DFT results

unsupported (001) thin film of brookite-phase TiO$_2$ with 6 cation layers, indexed using lattice constants 9.2 × 5.4 × 5.1 Å, O-to-N exchange, 1 × (3 O out, 2 N in) per face per lateral cell of 50 Å² / r2SCAN+rVV10 (remark: not checked against measurements; the k-mesh can miss a band edge) / average ionization potential of the two surfaces 6.90 eV / electron affinity averaged over both surfaces 4.72 eV / calculated E$_{gap}$ (counting any surface states) 2.18 eV
amorphous In-Zn oxide (In:Zn = 1:5), O atom (bonded to 1 In and 3 Zn; 3.26 Å from the defect) at an O vacancy holding two H (charge +2; as one H on metal and a hydroxyl; the missing O was bonded to 4 Zn; nearest metals Zn at 1.9 Å, Zn at 2.0 Å, Zn at 2.2 Å, Zn at 2.4 Å and Zn at 2.7 Å) / r²SCAN (remark: not checked against measurements; a learned potential made the glass; without the cell's charged background, about 0.2 eV higher per unit of positive charge; with the core hole its sign may differ) / ΔE$_B$(O 1s, initial state) with respect to the pristine-film O average 0.31 eV / initial-state oxygen 1s core-electron binding energy minus that of the same atom without the defect 0.10 eV
cubic SrTiO$_3$ (Pm-3m) doped with Ta on 12.5% of the Ti sites (2.1×10²¹ cm⁻³), neutral dopants in a periodic supercell, undoped r2SCAN lattice parameters, without SOC / HSE06 on r2SCAN geometries (remark: this method missed its lab check; forms that distort the whole host were lower) / calculated carrier-induced bandgap shift at matched electron density (undoped host, uniform neutralising background) 0.125 eV / electron optical effective mass (undoped host, same electron concentration, jellium background) 0.715 m_e / bare free-carrier plasmon energy of the impurity-free host with the same number of added electrons in jellium 2.01 eV
GaN(10$\bar{1}$0) (clean surface), surface Ga atom (bonded to 3 N, and to 2 F of the adsorbate; level with the adsorbate-free surface's top heavy atom) beside intact adsorbed MoF6, 1.01 nm⁻² coverage / HSE06 ΔSCF on r2SCAN+rVV10 geometries (remark: its lab check passed, but had no case like this; its calibration, in a metal, may not carry over) / Ga 2p3/2 BE (vs. E$_{vac}$ of the adsorbate-free surface, one-point calibration to experiment) 1122.93 eV
amorphous In-Ga-O with In:Ga = 1:1, H atom (of a hydroxyl; nearest O at 0.976 and 2.14 Å; its O has In at 2.18 Å (which has 4 O), In at 2.24 Å (6 O), Ga at 2.24 Å (5 O)) at interstitial H (charge -1; as a hydroxyl; nearest metals In at 2.4 Å, Ga at 2.6 Å, In at 2.8 Å, Ga at 3.1 Å and Ga at 3.3 Å) / HSE06 on r2SCAN geometries (remark: such values missed their lab check, which had only other elements; a learned potential made the glass; metals trap two of the electrons, and in HSE06 such forms are almost never as stable as charge +1) / C_Q (e²qQ/h) of ²H 0.272 MHz / asymmetry parameter η of the electric field gradient tensor 0.05
surface step Si$_3$H$_8$(ads) → SiH$_3$SiH$_2$(ads) + SiH$_3$(ads) on Ni/Si-terminated NiSi(111) with a preadsorbed PF$_3$ coverage of 2.6 nm⁻², slab cell with a surface area of 1.16 nm² / optB88-vdW//rev-vdW-DF2 (remark: the same calculation in rev-vdW-DF2 missed its lab check on clean surfaces' barriers; the layer rearranges into a higher form than its reference, and a lower one may exist; a lower path, on which other bonds change too, may exist) / reverse barrier referenced to the products adsorbed separately 2.62 eV / transition-state energy referenced to the vapour-phase reactant 0.66 eV / change in transition-state energy from the clean surface, with both energies relative to the gas 0.52 eV
GaAlSb2 (P-4m2), Pt on Ga's site, an ordered alloy / r2SCAN+rVV10 with HSE06 band edges (remark: a charge may not be stable; a further charge may be stable) / lowest stable defect charge state -2 e
C (Fd$\bar{3}$m, no. 227), O at a substitutional site, spin magnetic moments of 0 and 1 μB in charge states 0 and -1, respectively / DD-r2SCAN (remark: the spin is unsure; may be a broken-symmetry spin state) / configuration-coordinate difference ΔQ between the q = 0 and q = -1 equilibrium geometries 0.64 amu^½ Å / largest single-atom relaxation between charge states 0 and -1 0.14 Å